First-principles data

Compound; Symmetry; Method; ε_inf; Lowest zone-center optical phonon frequency [cm^-1]; Highest zone-centre phonon wavenumber with the longitudinal-optical (LO) correction [cm^-1]; Average frequency ω_avg of the polar lattice vibrations [cm^-1]
ZrPbBa2O6; R32, rhombohedral; DFT (r2SCAN); 4.99; 28; 760; 139